Compound & System & Functional & Remark & Fermi level, counted upwards from the conduction band minimum, at which the ion takes two electrons and parts into a neutral O vacancy and a distant ion (charge +1) [eV] \\
\hline
substitutional F at the O site in low-density amorphous InGaZnO₄ (ρ = 5.24 g/cm³) & parent site O, CN = 3: Ga (1.82 Å), In (2.15 Å), In (2.19 Å) & hybrid DFT (HSE06) & a learned potential made the glass; not checked against measurements; one site in one model & 0.57 \\